Computed values

CrPd₈ (I4/mmm, tetragonal), (110) surface, d_slab = 11.6 Å by GGA-PBEsol (remark: not the ground state) → D(E) averaged from about 0.2 eV below to about 0.2 eV above EF 1.579 states/eV per atom, spin polarization ratio near the Fermi energy 36.00 %, largest single-site spin moment (m_max) 2.506 μ_B
In7GaAs6Sb2 (Pm), neutral Sb vacancy (next to 4 In), 32-atom cell, from the pure elements by MACE-MPA-0+D3(BJ) (machine-learned potential) → formation energy E_f 1.2 eV
wolframite-type magnesium molybdate (P2/c, monoclinic), Pd substituting for Mo, 1/4 substitution by GGA-PBEsol → computed HOMO-LUMO gap 0.111 eV
Ga₄MnTi (P4/mmm, tetragonal), Hf substituting for Ti, 1/4 substitution by SevenNet-l3i5 (machine-learned potential) → substitutional energy 0.4 eV
CP₃S₄Y₈ (R3̄m, rhombohedral), neutral Y vacancy (next to 3 P and 3 S), 32-atom supercell by r²SCAN → mean radial displacement of the defect's first coordination shell (positive outward) 0.019 Å, maximum host-atom displacement Δr_max 0.057 Å
Ba2Pt3PdZn4 (P-4m2), neutral Zn vacancy (site 2 of 3), 30-atom cell, from the pure elements by SevenNet-l3i5 (machine-learned potential) → formation energy E_f 1.2 eV
dinickel silicide (Ni₂Si) (P4/nmm, tetragonal), (100) surface, d_slab = 8.5 Å by HSE → computed VBM–CBM gap 0.0 eV [observed: bulk Ni2Si (Pnma): band gap 0 eV (metallic, no gap)]
Al₆As₆GaP (R3m, rhombohedral) by OFR2 → computed largest gap near EF 1.447 eV, computed HOMO-LUMO gap 1.447 eV
IrO₈V₂W (Imm2, orthorhombic), (010) surface, d_slab = 9.9 Å by vdW-DF-C09 (remark: doubtful: it includes the strain energy of another functional's geometry) → surface energy 1.2 J m-2
Ge₁₁Sn (R3, rhombohedral), P substituting for Ge (site 2 of 7), 1/44 substitution by HISS → D(E) averaged from about 0.4 eV below to about 0.4 eV above EF 0.145 states/eV per atom
CaPt₂Y (P4/mmm, tetragonal), neutral Pt antisite on the Ca site, 32-atom supercell by BEEF-vdW → D(E) averaged from about 0.4 eV below to about 0.4 eV above EF 0.391 states/eV per atom
InNb₆Ru (Pm3̄, cubic), neutral Nb antisite on the Ru site, 32-atom cell, chemical potentials of the pure elements by LAK (remark: doubtful: it includes the strain energy of another functional's geometry) → formation energy E_f 1.3 eV
Ag₂BeSiTe₄ (I4̄, tetragonal), Sn substituting for Si, 1/4 substitution by r2SCAN+rVV10 → substitutional energy -0.2 eV
GdOs₂ (P6₃/mmc, hexagonal), neutral Gd vacancy, 36-atom supercell, Gd-rich conditions by PET-OMat-S (machine-learned potential) → formation energy E_f 3.5 eV
Mo₅NbP₇Ta (P3m1, trigonal), Cl substituting for P (site 2 of 7), 1/21 substitution by GGA-PBEsol → substitutional energy 2.3 eV
Au₂Ga₂Sr (Cmme, orthorhombic), Ge substituting for Ga (5-fold site), 1/12 substitution by HSE → substitutional energy 0.2 eV
beta-niobium subcarbide, Ti substituting for Nb, 1/18 substitution by HSEsol+SOC → D(E) averaged from about 0.4 eV below to about 0.4 eV above EF 0.370 states/eV per atom
AsPdRh (P6̄2m, hexagonal), (101̄0) surface, d_slab = 11.1 Å by r²SCAN → average nearest-neighbour interatomic distance 2.443 Å, film thickness (nucleus to nucleus) 9.649 Å, shortest interatomic distance 2.366 Å
Cr₃Ir (Pm3̄n, cubic), W substituting for Ir, 1/8 substitution by r²SCAN → unit-cell edge length a 4.619 Å, average nearest-neighbor distance at the 12-coordinate dopant site 2.592 Å, relative change in volume per atom 0.510 %
AsNb₁₀Sn₃Ta₂ (Pmmm, orthorhombic), Ga substituting for Sn (next to 12 Nb), 1/6 substitution by HSE → D(E) averaged from about 0.4 eV below to about 0.4 eV above EF 0.772 states/eV per atom
K3PdH5 (P4/mbm), neutral H vacancy (1-fold site), 36-atom cell, from the pure elements by MACE-MPA-0+D3(BJ) (machine-learned potential) → formation energy E_f 1.0 eV
AsCdCs (P4/nmm, tetragonal), (100) surface, d_slab = 13.8 Å by r²SCAN → E_vac − E_VBM 2.9 eV
ordered Cd₀.₂Hg₀.₄Zn₀.₄Se (Imm2, orthorhombic), (100) surface, d_slab = 8.3 Å by r²SCAN → E_vac − E_VBM 5.6 eV
Ga₂NbV₂, film with its surfaces parallel to the (001) planes, film thickness ca. 10 Å, Miller indices {110} in the underlying tetragonal lattice, Ta substitution at the outermost V positions by HSE (remark: doubtful: the cells may be in different spin or electronic states, so their differences needn't come from the stated change) → E_vac − EF 3.6 eV